Simulation summary

crystal & system & theory & remark & adsorption energy E$_{ads}$ (negative = exothermic) [eV] \\
\hline
dicobalt hexacarbonyl tert-butylacetylene adsorbed on a free sheet of graphene & coverage 0.77 per nm², intact & r2SCAN+rVV10 & not checked against measurements & -0.75 \\
CoCp2 adsorbed on Si(100)-(2×1), with one H on each dimer atom & coverage 0.85 per nm², intact & rev-vdW-DF2//r2SCAN+rVV10 & not checked against measurements; the gap nearly closes, so it's sensitive to the cell and method & -0.55 \\
H$_2$O on the rutile TiO$_2$ (110) surface, bare & coverage 0.87 per nm², intact & ωB97M-V//r2SCAN+rVV10 & depends on the slab's thickness & -1.11 \\
AlCl3 adsorbed on amorphous SiO2 with 4.1 Si-CH3 per nm² & coverage 0.69 per nm², intact & CCSD(T)-corrected RPA+rSE//r2SCAN+rVV10 & not checked against measurements; one small patch, and a learned potential made the glass; counts from the monomer, though the vapour can be largely dimers & -1.26 \\